Computed values

Compound & Symmetry & Case & Functional & Result \\
\hline
ZrHf3Mg3 & P63/m & (0001) surface, 12.3 Å slab & r2SCAN+SOC & surface energy σ 1.39 J/m2 \\
Co2Ag & P-3m1 & - & HISS & calculated electronic band gap 0.00 eV \\
AlMg2NaSeS3 & Cm & - & DD-PBE0 & calculated electronic band gap 4.70 eV \\
Pd3CoFe2 & P4/mmm & (110) surface, 3.7 Å slab & r²SCAN & electronic density of states near the Fermi level (within about 0.2 eV) 0.901 states/eV per atom; spin polarization near E_F -70.69 %; highest spin magnetic moment among all atomic sites 3.412 Bohr magnetons \\